r2SCAN+rVV10 run on CrAs (space group P63/mmc) finished: largest atomic magnetic moment = 2.80 Bohr magnetons, μ_0M = 0.00 T, magnitude of the spin polarization at the Fermi level = 0.00 %, magnetic energy difference ΔE = E_other − E_FM (lowest-energy other order) = -31.8 meV per magnetic atom; vs measured: CrAs (MnP type, Pnma): ordered moment 1.7 μB (for Cr, double helical order); CrAs (zincblende, F-43m): saturation magnetisation 0.704 T
DFT-r2SCAN run on Cr₂PoTe₂ (space group C2/c) finished: formation enthalpy = -0.4 eV per atom
DFT-r2SCAN run on Tl₂Bi₂Te (space group R-3m) finished: bulk modulus B = 21 GPa
DFT-r2SCAN run on Ca2TiVN4 (space group P21/m) finished: modulus of rigidity = 64 GPa, tensile modulus = 166 GPa
DFT-r2SCAN run on Zr₄Sb₂O₁₃ (space group Cc), spin-restricted finished: calculated energy gap = 2.8 eV
DFT-HSE06 run on ScIn5Al6O18 (space group Pmc21) finished: calculated energy gap = 4.4 eV
r2SCAN+rVV10 run on PdIn₂GeTe₅ (space group P2₁) finished: total magnetic moment per atom = 0.0 Bohr magnetons per atom
r2SCAN+rVV10 run on PtIn2GeS5 (space group P-1) finished: formation enthalpy = -0.5 eV per atom
DFT-r2SCAN run on RuIrSn₆ (space group P-1) finished: calculated density = 9.26 g/cm^3, formation energy ΔE_cp relative to the most competing phases = 46 meV atom⁻¹, energy of cohesion = 4.26 eV per atom, N(E_F) = 0.33 per eV per atom
DFT-HSE06 run on CsFeO2 (space group Cmce) finished: formation enthalpy = -1.7 eV per atom
DFT-r2SCAN run on Sr₂Ni₁₅Cu₂ (space group R-3m) finished: largest atomic magnetic moment = 0.69 Bohr magnetons, μ_0M = 0.40 T, magnitude of the spin polarization at the Fermi level = 70 %, magnetic energy difference ΔE = E_other − E_FM (lowest-energy other order) = 38 meV per magnetic atom
DFT-HSE06 run on Be₃(BO₃)(CO₃)(OH) (space group P1) finished: Young's modulus calculated with HSE06 = 158 GPa, G_HSE06 = 63 GPa, HSE06 bulk modulus = 104 GPa, specific Young's modulus = 67.4 GPa cm³/g
r2SCAN+U run on SrCo₂GeO₆ (space group Ama2) finished: calculated density = 5.11 g/cm^3, formation energy ΔE_cp relative to the most competing phases = -12 meV atom⁻¹
DFT-r2SCAN run on Cu₄ZnO₃ (space group P2₁/c) finished: calculated density = 6.13 g/cm^3, formation energy ΔE_cp relative to the most competing phases = 55 meV atom⁻¹, energy of cohesion = 3.94 eV per atom
r2SCAN+U run on Ni3O4 (space group Imma) finished: largest atomic magnetic moment = 1.72 Bohr magnetons, μ_0M = 0.00 T, magnitude of the spin polarization at the Fermi level = 100 %
DFT-r2SCAN run on Sr2ZnI6 (space group C2/m) finished: calculated density = 4.14 g/cm^3, formation energy ΔE_cp relative to the most competing phases = 43 meV atom⁻¹, energy of cohesion = 2.90 eV per atom
r2SCAN+U run on FePdF5 (space group C2/c) finished: bulk modulus B = 54 GPa
DFT-r2SCAN run on Be₈SiB₄ (space group R3m) finished: modulus of rigidity = 166 GPa, tensile modulus = 369 GPa
DFT-r2SCAN run on Ca₂PdSi (space group Pmc2₁), spin-restricted finished: formation enthalpy = -0.7 eV per atom
r2SCAN+U run on BeMnCrO₄ (space group P2₁/c) finished: modulus of rigidity = 104 GPa, tensile modulus = 264 GPa
DFT-r2SCAN run on Ti₄FeCoPd₃Sn₄ (space group P4₂mc), (0 0 1) surface finished: specific surface energy = 1.4 J/m2
DFT-r2SCAN run on CaSeO₄ (space group P2/c) finished: calculated minimum vertical gap between the valence and conduction bands = 2.17 eV
DFT-HSE06 run on Rb₉Pt₂C₄I₅ (space group C2/m) finished: calculated minimum vertical gap between the valence and conduction bands = 1.76 eV
DFT-r2SCAN run on Ba₃IrO₆ (space group I4/m) (remark: the magnetic order is undecided) finished: total magnetic moment per atom = 0.0 Bohr magnetons per atom
DFT-r2SCAN run on Mg3NbO4 (space group I-43m) finished: total magnetic moment per atom = 0.0 Bohr magnetons per atom
r2SCAN+rVV10 run on Ti4CO4 (space group P-3) finished: cell volume per atom = 10 A^3/atom
r2SCAN+U run on Cu₂Co₃O₅ (space group Pc) finished: calculated density = 6.23 g/cm^3, formation energy ΔE_cp relative to the most competing phases = 47 meV atom⁻¹
r2SCAN+rVV10 run on NiBTe₃ (space group P-31m) finished: calculated density = 6.81 g/cm^3, formation energy ΔE_cp relative to the most competing phases = 80 meV atom⁻¹, energy of cohesion = 3.81 eV per atom, N(E_F) = 0.22 per eV per atom
DFT-r2SCAN run on Ga₅Ge₂ (space group Cm) finished: total magnetic moment per atom = 0.0 Bohr magnetons per atom
DFT-r2SCAN run on Mn₃Ir (space group I4/mmm), (1 1 6) surface finished: E_vac − E_F = 4.4 eV
r2SCAN+rVV10 run on Pb2AsI (space group R-3m) finished: formation enthalpy = -0.4 eV per atom
r2SCAN+U+rVV10 run on K2MnBr4Cl2 (space group C2/m) finished: formation enthalpy = -1.4 eV per atom